## Gd3Ni4Si4 (space group No. 71)
PBE+U results
largest spin moment on one atom: 6.930 μB

## C4Si3Ta (space group No. 156)
GGA-PBE results
volume: 11 Å³ per atom

## BaHfO6SrTi (space group No. 25)
HSE results
calculated band gap: 4.1 eV

## O2SSeSr2 (space group No. 9)
HSE06@PBE results
calculated smallest direct gap: 2.331 eV